We ran r2SCAN on TaVSe5 (I4mm) and found that its net moment is 0.1 μB/atom.

We ran PBEsol on CaCu5-type LaCo5 (P6/mmm) (+1% uniaxial strain along [1-100], other dimensions held) and found that its net moment is 1.1 μB/atom. As measured, unstrained LaCo5 (CaCu5 type, P6/mmm) has a saturation moment per atom of 1.18 μB (4.2 K).

When FeHf<sub>4</sub>Sb<sub>2</sub> (I4/mcm) is calculated with PBE, the net moment is 0.1 μB/atom.

When ScSb<sub>2</sub>CoO<sub>6</sub> (C2/c) is calculated with PBE+U, the net moment is 0.0 μB/atom.

We ran PBE+D3(BJ) on VMoS<sub>4</sub> (P-3m1) and found that its net moment is 0.1 μB/atom.

When ZrHfEu<sub>2</sub>O<sub>6</sub> (Fm-3m) is calculated with PBE+U, the net moment is 1.4 μB/atom.

When Cd2MnGeO5 (P4/nmm) is calculated with PBE+U, the net moment is 0.0 μB/atom.

We ran LDA on PdRuFe<sub>2</sub> (P4/mmm) (remark: not the ground state) and found that its net moment is 1.2 μB/atom.

We ran PBEsol on CoFe3 (P4/mmm) and found that its net moment is 2.3 μB/atom. Experiment gives CoFe3 (phase not stated) a saturation moment per atom of 2.5 μB (approximate peak value of Fe-Co alloys near this composition).

When Al<sub>3</sub>Co<sub>4</sub>B<sub>2</sub> (P4/mmm) is calculated with PBE, the net moment is 0.2 μB/atom.

When ReWS<sub>4</sub> (P-6m2) is calculated with vdW-DF-cx, the net moment is 0.0 μB/atom.

When FePd<sub>3</sub> (C2/m) is calculated with PW91, the net moment is 1.0 μB/atom. Experimentally, FePd3 (Cu3Au type (L1_2), Pm-3m) has a saturation moment per atom of 0.975 μB.